compound & space group & case & method & remark & E$_{form}$ [eV] \\
\hline
RbK3Cu2As2 & Pm & neutral H interstitial, 32-atom cell, from the pure elements & r2SCAN & - & 0.6 \\
HfTiN2 & P63/mmc & neutral Hf-on-Ti antisite, 32-atom cell, from the pure elements & rev-vdW-DF2 & doubtful: it includes the strain energy of another functional's geometry & -0.2 \\
ordered Ge$_{0.1875}$Si$_{0.8125}$ & #5 & neutral vacancy on the Ge sublattice (V$_\text{Ge}$) (site 2 of 2), 48-atom cell, Ge-rich & LDA & doubtful: it includes the strain energy of another functional's geometry & 3.6 \\
MgTiCu4 & F-43m & neutral Cu vacancy, 24-atom cell, from the pure elements & PBEsol & - & 1.4 \\
Ca$_{2}$Pt$_{3}$CuAs$_{4}$ & #115 & neutral Cu-on-As antisite defect (Cu$_\text{As}$) (site 1 of 3), 30-atom cell, from the pure elements & PBEsol & - & 0.7 \\
TiPtSe$_{3}$Te & #156 & neutral vacancy on the Se sublattice (V$_\text{Se}$) (site 1 of 3), 24-atom cell, from the pure elements & r2SCAN+rVV10 & doubtful: it includes the strain energy of another functional's geometry & 2.7 \\
SnB$_{2}$TiO$_{6}$ & #148 & neutral vacancy on the B sublattice (V$_\text{B}$), 40-atom cell, from the pure elements & HSE06 & doubtful: it includes the strain energy of another functional's geometry & 5.8 \\
CaAg$_{2}$ZnF$_{8}$ & #12 & neutral vacancy on the Ag sublattice (V$_\text{Ag}$), 24-atom cell, from the pure elements & r2SCAN+D3(BJ) & doubtful: it includes the strain energy of another functional's geometry & 2.8 \\
MgSc$_{2}$Hf & #123 & neutral Mg-on-Sc antisite defect (Mg$_\text{Sc}$), 48-atom cell, from the pure elements & r2SCAN+rVV10+SOC & doubtful: it includes the strain energy of another functional's geometry & 0.1 \\
LaY14Zr & P4/mmm & neutral Zr interstitial, 32-atom cell, from the pure elements & LDA & doubtful: it includes the strain energy of another functional's geometry & 1.5 \\
Ga$_{2}$Al$_{4}$N$_{3}$P$_{3}$ & #8 & neutral vacancy on the N sublattice (V$_\text{N}$) (site 2 of 3), 24-atom cell, from the pure elements & HSE06 & doubtful: it includes the strain energy of another functional's geometry & 3.6 \\
SnPbS$_{2}$ & #47 & neutral vacancy on the S sublattice (V$_\text{S}$) (next to 6 Pb), 24-atom cell, from the pure elements & r2SCAN & - & 2.4 \\
ordered GaP$_{0.125}$As$_{0.875}$ & #25 & neutral vacancy on the Ga sublattice (V$_\text{Ga}$) (site 5 of 5), 32-atom cell, from the pure elements & HSE06 & doubtful: it includes the strain energy of another functional's geometry & 4.6 \\
RuNi$_{4}$ & #87 & neutral C interstitial (C$_\text{i}$), 30-atom cell, Ru-rich & optB88-vdW & doubtful: it includes the strain energy of another functional's geometry & 1.2 \\
BaLaAgS3 & P21/m & neutral S-on-Ag antisite, 24-atom cell, from the pure elements & HSE06 & doubtful: it includes the strain energy of another functional's geometry & 1.6 \\
Sr$_{4}$Bi$_{2}$Sb & #122 & neutral interstitial Sr (Sr$_\text{i}$), 28-atom cell, from the pure elements & TM & doubtful: it includes the strain energy of another functional's geometry & 0.3 \\
Zr$_{4}$CoCu$_{3}$ & #25 & neutral Zr-on-Co antisite defect (Zr$_\text{Co}$), 32-atom cell, from the pure elements & LDA & doubtful: it includes the strain energy of another functional's geometry & 1.1 \\
GeSi15 & Pmm2 & neutral Si vacancy (site 8 of 11), 32-atom cell, Si-rich & LDA & doubtful: it includes the strain energy of another functional's geometry & 3.5 \\
CdSn$_{6}$ZnO$_{8}$ & #6 & neutral vacancy on the O sublattice (V$_\text{O}$) (site 6 of 8), 32-atom cell, from the pure elements & SevenNet-0 (machine-learned potential) & doubtful: it includes the strain energy of another functional's geometry & 2.6 \\
HfTiWGe6 & P2 & neutral Hf vacancy, 36-atom cell, from the pure elements & SevenNet-l3i5 (machine-learned potential) & - & 2.4 \\
CaYZn$_{10}$ & #47 & neutral vacancy on the Zn sublattice (V$_\text{Zn}$) (site 2 of 5), 24-atom cell, from the pure elements & r2SCAN & - & 1.1 \\
Fe$_{4}$CoGe$_{2}$ & #166 & neutral vacancy on the Ge sublattice (V$_\text{Ge}$), 28-atom cell, from the pure elements & HSE06 & doubtful: it includes the strain energy of another functional's geometry & 0.7 \\
TaWIr$_{6}$ & #123 & neutral vacancy on the Ir sublattice (V$_\text{Ir}$) (site 2 of 2), 32-atom cell, from the pure elements & PET-MAD-S 1.6 (machine-learned potential) & - & 3.1 \\
NbMoPt$_{14}$ & #123 & neutral N interstitial (N$_\text{i}$), 32-atom cell, from the pure elements & r2SCAN & - & 2.4 \\